First-principles data

(0001) Mn5Si3-type Zr5Si3 surface (No. 193) by r2SCAN → WF 3.24 eV
ZnSb2O4 (P42/mbc) by HSE06 → calculated E_gap 3.69 eV